Simulation summary

compound  space group  functional  remark  energy of mixing from B3As2Sb and B3P2Sb in the Imm2 structure [meV/atom]
B6As3PSb2  P1  optB86b-vdW  doubtful: it includes the strain energy of another functional's geometry  2.861